With PBEsol, we obtain for AsCu₂In₄SbTe₄ in No. 21 a theoretical bandgap of 0.00 eV. Calculations on HfMo₄ in No. 166 with LDA yield a density of electronic states g(E) within roughly 0.2 eV on either side of the Fermi level of 0.523 states/eV per atom.